Calculated properties

Crystal; Space group; Case; Functional; Remark; Calculated band gap [eV]; experiment
KAg2PSe4; I-42m; -; DFT-LDA; -; 0.24; -
cubic copper nitride; -; -1.5% strain applied along the [111] axis; DFT (PBEsol); -; 0.00; unstrained Cu3N (Pm-3m): band gap = 1.75 eV
V5Al; Cmmm; -; HSE06 hybrid DFT; -; 0.00; -
HfV2O; Cmmm; -; HSE06 hybrid DFT; doubtful: it relaxed to a cell whose proportions differ from the given one's by over 8%; 0.00; -
In2Al4P3Sb3; P3m1; (11-20) biaxial strain, ε = -2%; B1WC; -; 0.29; -
Ba6Se3TeS2; C2/m; (001) biaxial strain, ε = -2%; DFT (PBEsol); -; 1.54; -
NiAs-type CrSe; P63/mmc; -; r2SCAN meta-GGA; not the ground state; 0.00; -
AgB; P-3m1; -; HSE06 hybrid DFT; -; 0.00; -
W2OF8; C2/m; +3.6% biaxial strain in the (001) plane; HISS; -; 1.65; -
Cd2MgCaSe4; P2/m; -; HSE06 hybrid DFT; -; 1.24; -
AuPd; I4_1/amd; in the unit cell of AuCu; PBEsol+DMFT; -; 0.00; -
ZrTi3N2; Imma; -; optB86b-vdW; -; 0.00; -
cubic boron arsenide; F-43m; -; r2SCAN0; -; 2.62; band gap = 1.82 eV (zincblende)
Ca4N4SeS; C2; -; HSE06 hybrid DFT; doubtful; 0.23; -
V3Mo; P4/mmm; -; PBEsol+DMFT; -; 0.00; -
Cs3RbPd2Te4; C2; -; DD-PBE0; -; 1.45; -
BeGaAlTe4; I-4; (001) biaxial strain, ε = -0.8%; HISS+SOC; -; 1.63; -
In5GaP5As; P3m1; -; revM06; -; 2.37; -
Sr2SbCl; R-3m; -; HSE12; -; 1.82; -
YRhTe; F-43m; -2.4% biaxial strain in the (111) plane; HSE06 hybrid DFT; -; 0.85; -
BaPt3Ni2; P6/mmm; -; rSCAN; -; 0.00; -
SrBi2O6; P-31m; (10-10) biaxial strain, ε = +3%; HSE06 hybrid DFT; -; 2.80; unstrained SrBi2O6 (PbSb2O6 type, P-31m): band gap = 1.93 eV
arsenic triselenide; C2/m; under uniaxial strain of -1.5% in the [010] direction, other dimensions fixed; TASK; -; 1.11; unstrained As2Se3 (amorphous): optical gap = 1.76 eV (298 K, Tauc gap)
Mg2ZnHgS4; P-42m; -; r2SCANh; -; 2.77; -
YAgSe2; P-3m1; -; DD-r2SCANH; -; 2.13; -
TiNi4Cu; F-43m; -; HSE06 hybrid DFT; -; 0.00; -
W6Ge2P; P-62m; -; HSE06 hybrid DFT; -; 0.00; -
Au2Bi2O2SSe; P4mm; -; DFT (PBEsol); -; 0.00; -
Ti5Te; Cmmm; -; DFT (PBEsol); -; 0.00; -
Cs2K2ZnAs2; R-3m; -; DD-r2SCANH; -; 1.95; -
SrPdAg; P-6m2; -; DFT-LDA; -; 0.00; -
Cs2ZnCl3F2; Amm2; -; DFT (PBEsol); -; 0.00; -